Simulation summary

Compound	Space group	System	Theory	Remark	Result
YAlO3	Pnma, no. 62	-	G0W0 from r²SCAN	-	calculated excess of the least direct gap over the band gap by G0W0, before the exciton 0.00 eV
Ba3Ti4O9	C2	-	r²SCAN+U	-	calculated least direct gap 0.90 eV
LiCaP3O9	P-1, no. 2	-	r²SCAN+rVV10	-	density 2.91 g/cm³; energy above competing phases -3 meV/atom; cohesive energy 5.54 eV/atom
Fe3B2	P4/mbm, no. 127	-	revTPSS	the magnetic order is undecided	net moment 1.21 μB per atom
NaNi4H8	C2/m	-	r2SCAN meta-GGA	the crystal is unstable	energy to give off H2 -0.08 eV per molecule
Ni2V8O15	C2/c, no. 15	double counting: fixed, kelvin: 600	r²SCAN+DMFT at 600 K with a fixed double counting, paramagnetic	-	paramagnet's gap by DMFT 0.0 eV; paramagnet's largest lasting local moment along one axis by DMFT 1.69 μB; largest instantaneous local moment along one axis by DMFT 1.97 μB
ordered AuI1.5Cl0.5	P-1, no. 2	(1 0 1) facet	r²SCAN+rVV10	-	surface energy 0.22 J/m²
ZrAl3-type Pd3In	-	-	r2SCAN meta-GGA	-	energy of formation -0.50 eV per atom
Zr2CuGeSi3	Cmcm	(150) surface	r2SCAN meta-GGA	-	surface energy 1.72 J/m²
Ag2CdSnSe2S2	C2	-	r2SCAN meta-GGA	-	shear modulus 14 GPa; Young's modulus 38 GPa
CsCa(NO2)3	R3, no. 146	-	AFQMC on cohesion (against r²SCAN)	-	correction by AFQMC to the cohesive energy -0.08 eV per atom
Ba4Ta4O11	P4/mmm, no. 123	-	r2SCAN meta-GGA	-	volume 14.4 Å³ per atom
Nd3Cu3Bi4	I-43d, no. 220	-	r2SCAN meta-GGA	-	density 9.84 g/cm³
Zr2TcIn	Fm-3m, no. 225	-	r2SCAN meta-GGA	-	energy of formation -0.30 eV per atom
NiAl5	I4/mcm, no. 140	-	r2SCAN meta-GGA	-	density 3.46 g/cm³; energy above competing phases 26 meV/atom; cohesive energy 4.02 eV/atom; states at Fermi level 0.23 per eV per atom
MnNi4Al3	Im-3m	-	r2SCAN meta-GGA	-	density 6.48 g/cm³; energy above competing phases 24 meV/atom; cohesive energy 4.64 eV/atom; states at Fermi level 0.37 per eV per atom